NiMn10N8 [C2/m] was studied in DFT-r2SCAN, where its nearest-neighbour bond length d(Mn–N) equals 1.97 Å and its nearest-neighbour bond length d(Ni–N) equals 2.05 Å. RbCuMoCl6 [C2] was studied in r2SCAN+U+rVV10, where its nearest-neighbour bond length d(Cu–Cl) equals 2.32 Å, its nearest-neighbour bond length d(Mo–Cl) equals 2.43 Å and its nearest-neighbour bond length d(Rb–Cl) equals 3.22 Å. Within r2SCAN+rVV10, C15H10ClN3O5 [P-1] is found to have a nearest-neighbour bond length d(C–Cl) of 1.73 Å. Within r2SCAN+rVV10, CeBrCl3 [C2/m] is found to have a nearest-neighbour bond length d(Ce–Cl) of 2.66 Å and a nearest-neighbour bond length d(Ce–Br) of 2.79 Å.